crystal; system; functional; remark; result
amorphous Al2O3 with 7.2 OH per nm²; "reaction O-H* + MoO2Cl2 → O-MoO2Cl* + HCl at a full inhibitor layer of octylphosphonic acid (bound by OctPO3H2 → OctPO3H2*; 4.5 per nm²), less one molecule per cell,, 1.11 nm² cell, gas at 10 Pa"; transition-state theory on rev-vdW-DF2//r2SCAN+rVV10; "not checked against measurements; from a constrained structure, not a true saddle; one patch of a glass that a learned potential made; the reference layer relaxed to a lower form; the slab has a lower form; the top may be a constrained point on the way into the layer; with estimated vibrations"; log10 of the rate constant from the adsorbed state in s⁻¹ at 400 °C 4.3
hydroxylated monoclinic HfO2(-111), with 2.3 terminal OH and 2.3 bridging OH per nm²; "reaction O-H* + Ru(EtCp)2 → O-Ru(EtCp)* + EtCpH (Ru(EtCp)2 = bis(ethylcyclopentadienyl)ruthenium) at a full inhibitor layer of (dimethylamino)trimethylsilane (bound by SiMe3(NMe2) + H* → SiC3H9* + C2H7N; 3.1 per nm²), 1.31 nm² cell, gas at 10 Pa"; transition-state theory on optB88-vdW//r2SCAN+rVV10; "not checked against measurements; crowded by its periodic images; from a constrained structure, not a true saddle; with estimated vibrations"; log10 of the rate constant from the adsorbed state in s⁻¹ at 250 °C -45.8
clean Ru(10-10); "reaction [C5H14NSi]* + Ru(EtCp)2 → EtCp* + [C5H14NSi]Ru(EtCp)* (Ru(EtCp)2 = bis(ethylcyclopentadienyl)ruthenium) at a full inhibitor layer of (dimethylamino)trimethylsilane (bound by SiMe3(NMe2) → SiC5H14N* + ½ H2; 2.2 per nm²), lateral cell area 0.92 nm², under 10 Pa of gas"; transition-state theory on optB88-vdW//r2SCAN+rVV10; "not checked against measurements; from a constrained structure, not a true saddle; its electronic state is in doubt; r2SCAN+rVV10's magnetism here may be an artefact; with estimated vibrations"; log10 of the rate constant from the adsorbed state in s⁻¹ at 250 °C -31.8
OH-terminated amorphous SiO2 (4.1 OH nm⁻²); "reaction Mo(MeCp)(CO)2(NO) → Mo(MeCp)(CO)(NO)* + CO (Mo(MeCp)(CO)2(NO) = dicarbonyl(methylcyclopentadienyl)(nitrosyl)molybdenum) at a full inhibitor layer of acetic acid (bound by AcOH + OH* → C2H3O2* + H2O; 3.4 per nm²), lateral cell area 1.45 nm², under 10 Pa of gas"; transition-state theory on rev-vdW-DF2//r2SCAN+rVV10; "not checked against measurements; an unconfirmed saddle; one patch of a glass that a learned potential made; the slab has a lower form; with estimated vibrations"; log10 of the rate constant from the adsorbed state in s⁻¹ at 250 °C -7.3